r²SCAN run on Sn2CSi5 (space group Cmm2) finished: E_form = 0.35 eV per atom
PBE run on Zn3BeS3Se (space group R3m) (remark: doubtful: it includes the strain energy of another functional's geometry) finished: E_form = -0.79 eV per atom
LDA run on PbZnSeTe (space group R3m) finished: E_form = -0.28 eV per atom
r²SCAN run on ordered ZnS0.5Se0.5 (space group I-42m) (remark: doubtful: it includes the strain energy of another functional's geometry) finished: E_form = -0.91 eV per atom
vdW-DF-cx run on SrPbTi2O6 (space group P4/mmm) finished: E_form = -3.06 eV per atom
PET-OMat-S (machine-learned potential) run on V2S5 (space group Pmmn) finished: E_form = -0.52 eV per atom
PBEsol run on Na2SeO (space group P63mc) finished: E_form = -0.92 eV per atom
PBEsol run on ReZrS2Se2 (space group P-6m2) (remark: doubtful: it includes the strain energy of another functional's geometry) finished: E_form = -0.70 eV per atom
LAK run on SnSi2 (space group Imm2) finished: E_form = 0.16 eV per atom
PBEsol run on SnZrS2Se2, two-dimensional crystal finished: E_form = -0.87 eV per atom
SevenNet-l3i5 (machine-learned potential) run on ordered Sn0.5Ge0.5Se (space group R-3m) finished: E_form = -0.32 eV per atom
SevenNet-0 (machine-learned potential) run on Mg6ZnSn (space group P4/mmm) finished: E_form = -0.07 eV per atom
r²SCAN+D3(BJ) run on In6Ga2Te3Se5 (space group Pm) finished: E_form = -0.54 eV per atom
SevenNet-l3i5 (machine-learned potential) run on Au2Zr (space group I4/mmm) finished: E_form = -0.58 eV per atom
MACE-MPA-0 (machine-learned potential) run on orthorhombic In2Ba2O5 finished: E_form = -2.19 eV per atom
MACE-MPA-0 (machine-learned potential) run on Ta2SrSnO6 (space group P4/mmm) finished: E_form = -2.60 eV per atom
PET-OMAD-S (machine-learned potential) run on Ta3Ge5 (space group P4/mmm) finished: E_form = 0.13 eV per atom
SevenNet-0 (machine-learned potential) run on Co6TaTi (space group P4/mmm) finished: E_form = -0.27 eV per atom
LDA run on TiZrPb2O6 (space group Amm2) finished: E_form = -2.72 eV per atom
LDA run on NiRuGeSi (space group Pmn21) finished: E_form = -0.49 eV per atom
PET-OMAD-S (machine-learned potential) run on AlIn2As3 (space group I-4m2) finished: E_form = -0.26 eV per atom
PBEsol run on Al5Sb4Bi (space group I-4m2) (remark: doubtful: it includes the strain energy of another functional's geometry) finished: E_form = -0.06 eV per atom
MACE-MPA-0 (machine-learned potential) run on NbWS3Se (space group Cm) (remark: doubtful: it includes the strain energy of another functional's geometry) finished: E_form = -0.83 eV per atom
PBE run on VTa4C5 (space group C2/m) finished: E_form = -0.60 eV per atom